When monoclinic KO₃I (space group P2₁/m, No. 11) is calculated with DFT-PBEsol, the highest Γ-point phonon frequency of the simulation cell is 773.3 cm-1.
When orthorhombic Ag₄AuSnBiSb (space group I2₁2₁2₁, No. 24) is calculated with PET-MAD-S 1.6 (machine-learned potential), the highest Γ-point phonon frequency of the simulation cell is 124.5 cm-1.
We ran SevenNet-l3i5 (machine-learned potential) on orthorhombic Ca₅Ir₃S₄O₈ (space group Amm2, No. 38) and found that its highest Γ-point phonon frequency of the simulation cell is 504.4 cm-1 and its alloy formation enthalpy from the P-62m parent compounds Ca₅Ir₃O₁₂ and Ca₅Ir₃S₁₂ is 169.7 meV atom⁻¹.
When tetragonal Ru₂Pt₂CuAgAl₁₂ (space group I4mm, No. 107) is calculated with MACE-MPA-0 (machine-learned potential), the highest Γ-point phonon frequency of the simulation cell is 387.1 cm-1.
We ran DFT-PBEsol on orthorhombic barium zirconium oxide BaZrO₃ (space group Imma, No. 74) and found that its highest Γ-point phonon frequency of the simulation cell is 790.0 cm-1.
We ran DFT-PBEsol on Li2TlI2Cl (space group I-42m) and found that its highest Γ-point phonon frequency of the simulation cell is 403.3 cm-1.
When NbV3O8 (space group Pm) is calculated with SevenNet-l3i5 (machine-learned potential), the highest Γ-point phonon frequency of the simulation cell is 758.5 cm-1.
When orthorhombic ordered Hf₀.₅Zr₀.₂₅Ti₀.₂₅O₂ (space group Imm2, No. 44) is calculated with DFT-PBEsol, the highest Γ-point phonon frequency of the simulation cell is 796.7 cm-1 and the alloy formation enthalpy from the Immm parent compounds Hf₃TiO₈ and Zr₃TiO₈ is 1.366 meV atom⁻¹.
We ran MACE-MPA-0 (machine-learned potential) on monoclinic In₃Ga₃AsP₅ (space group Pm, No. 6) and found that its highest Γ-point phonon frequency of the simulation cell is 347.0 cm-1 and its alloy formation enthalpy from the Cmmm parent compounds InGaP₂ and InGaAs₂ is -4.709 meV atom⁻¹.
When rhombohedral Ag₅PdAl₉ intermetallic (space group R3, No. 146) is calculated with EAM (force field), the highest Γ-point phonon frequency of the simulation cell is 274.6 cm-1 and the alloy formation enthalpy from the P-3m1 parent compounds Ag₂Al₃ and Pd₂Al₃ is 1.891 meV atom⁻¹.
When CsRbInBr5 (space group Pmmm) is calculated with PET-MAD-S 1.6 (machine-learned potential), the highest Γ-point phonon frequency of the simulation cell is 194.9 cm-1.